Simulation summary

| crystal | symmetry | case | theory | remark | result |
|---|---|---|---|---|---|
| hafnium zirconate | P-1 | iron interstitial, ordered alloy | r2SCAN with HSE06 band edges | a lower state may be missing; less sure for a partly filled d or f shell; a charge may not be stable; the carriers may be the host's own; the host's gap may be too narrow | transition level ε(-1/-2) measured from the VBM 5.18 eV; transition level ε(-1/-2) measured down from the CBM 0.20 eV |
| Cu (fcc) sigma-3 (112)[1-10] symmetric tilt grain boundary containing B | - | area per solute atom of 0.63 nm² | RPBE | the same calculation in r2SCAN missed its lab check | energy change on moving the solute from an interstitial site in bulk Cu to the most stable segregation site -0.88 eV |
| amorphous In-Zn-O with In:Zn = 1:3 | - | O atom (bonded to 1 In and 3 Zn; 3.42 Å from the defect) at interstitial H (charge +1; as a hydroxyl; nearest metals Zn at 2.3 Å, Zn at 2.4 Å, Zn at 2.5 Å, Zn at 2.6 Å and Zn at 2.7 Å) | LAK on r2SCAN geometries | such values missed their lab check; a learned potential made the glass | NQCC C_Q for ¹⁷O 1.95 MHz |
| Si(100)-(2×1), with one OH and one H on each dimer, and every OH on the same side of the row | - | O atom (in CH2O2; bonded to H and C) of reacted HCOOH (inserted into a surface Si-Si bond), coverage 0.85 per nm² | HSE06 ΔSCF on r2SCAN+rVV10 geometries | not checked against measurements; other products may be lower | O 1s binding energy shift relative to O bonded to H and C in gas-phase HCOOH -3.30 eV |
| Ga substituting for one Ti atom at a depth of 1.3 Å in Al-terminated γ-TiAl(110) | - | Miller indices refer to the four-atom cell | BEEF-vdW on rescaled rev-vdW-DF2 geometries | the same calculation in rev-vdW-DF2 missed its lab check on pure metals | E_subst for Ga replacing Ti, with μ(Ga) = E(GaH3, gas) − (3/2)E(H2, gas) and μ(Ti) = E(solid Ti) per atom -1.45 eV; E_segr from a like site at 4.2 Å depth to this site (negative if exothermic) -0.22 eV |
| amorphous Al2O3 bearing 7.2 OH groups per square nanometer | - | surface O atom (bonded to 3 Al; accepting an H bond from O; 3.0 Å below the adsorbate-free surface's top heavy atom) beside intact adsorbed BH3, surface coverage 0.90 nm⁻² | r2SCAN+rVV10 | one small patch, and a learned potential made the glass; the surface is metastable, as it has a lower form; a bond of the surface opens | shortest O–Al bond 1.77 Å; O-Al bond length (max) 1.93 Å; accepted H-bond length (H···acceptor, O donor) 1.64 Å |
| the gas-phase ion-pair formation e⁻ + MoO2Cl(NH2) → MoO2(NH2)⁺ + Cl⁻ + e⁻ | - | - | PBE0-D3(BJ)//ωB97X-D3(BJ) | not checked against measurements | reaction threshold energy from thermochemistry at 0 K 9.29 eV |
| bare Rh(111) | - | surface Rh atom (bonded to H and 9 Rh; level with the adsorbate-free surface's top heavy atom; one of 2 alike) beside reacted AlHMe2 (split into C2H6Al (on Rh) and H (on Rh)), coverage 1.01 per nm² | RPBE ΔSCF on r2SCAN+rVV10 geometries | its lab check passed, but had no case like this; other products may be lower | E_B(Rh 3d5/2) (E_F = 0, calibrated to one experimental line) 306.80 eV; ΔBE(Rh 3d5/2) vs. the substrate peak -0.42 eV |
| free pair of neutral hydrogen atoms | - | head-on impact, CM-frame energies, lowest electronic state obtained | scalar-relativistic MP2 | not checked against measurements | classical turning point at 1 eV 0.3947 Å; classical turning point at 3 eV 0.3607 Å; classical turning point at 10 eV 0.2865 Å; classical turning point at 30 eV 0.1926 Å; classical turning point at 100 eV 0.0965 Å |
| an isolated pair of neutral N and Cr atoms | - | lowest electronic state found, classical scattering by the repulsive part of the potential, by centre-of-mass energy | scalar-relativistic PBE0 | not checked against measurements | σ_m at 100 eV 1.87 Å²; σ_m at 300 eV 1.13 Å²; σ_m at 1000 eV 0.534 Å²; σ_m at 3000 eV 0.219 Å² |
| clean Si(001)-2×1, with its top layer of Sb | - | reaction Al (adatom) + Sb (top layer) → Al (top layer) + Sb (adatom) (incorporation of an adatom), computational cell spanning 2.36 nm^2 | rev-vdW-DF2//r2SCAN+rVV10 | not checked against measurements | incorporation energy (negative if favourable) 0.15 eV |
| amorphous HfO2 surface bearing 6.7 OH groups per nm² | - | tetrakis(ethylmethylamido)hafnium adsorbed on a full inhibitor layer of aniline (bound by aniline + OH* → C6H6N* + H2O; 4.2 per nm²), 1.19 nm² periodic slab model | r2SCAN+rVV10 | crowded by its periodic images; one patch of a glass that a learned potential made | minimum molecule–inhibitor H–H distance 2.18 Å; precursor Hf height above the top non-hydrogen atom of the undisturbed layer 2.1 Å; net Bader charge of the adsorbed molecule 0.00 e |
| P21/c ZrO2 with 3.12% of the cations replaced by Mg, charge-balanced by O vacancies at 1.56% site concentration | - | in-plane lattice fixed to the polar phase's (001) plane at 0% biaxial strain, most stable orientation of this phase, one Zr31MgO63 special quasirandom structure | r2SCAN+rVV10 | not checked against measurements | ΔE relative to the polar Pca2_1 film -28.0 meV per formula unit |
| a vacancy of Se beside a vacancy of Se in the same plane in free-standing monolayer SnSe (puckered) | - | - | HSE06 | an unsure charge correction; such values missed their lab check | transition level ε(0/-2) measured from the VBM 1.16 eV; transition level ε(0/-2) measured down from the CBM 0.44 eV; position of the 0/-2 defect transition level relative to E_vac -3.61 eV |
| β-Ga2O3 (C2/m) with Si on 2.5% of the Ga sites (9.5×10²⁰ cm⁻³) | - | periodic array of neutral dopants, site beside 4 O, at the undoped r2SCAN lattice, no spin-orbit coupling | LAK on r2SCAN geometries | not checked against measurements | calculated E_C − E_V of the undoped host 3.245 eV |
| P21/c ZrO2 with 3.12% of the cations replaced by Ca, charge-balanced by O vacancies at 1.56% site concentration | - | in-plane lattice fixed to the polar phase's (111) plane at +1% biaxial strain, most stable orientation of this phase, one Zr31CaO63 special quasirandom structure | r²SCAN | not checked against measurements | pseudocubic short-axis length 4.974 Å; intermediate pseudocubic lattice constant 5.134 Å; largest of the three pseudocubic cell lengths 5.335 Å |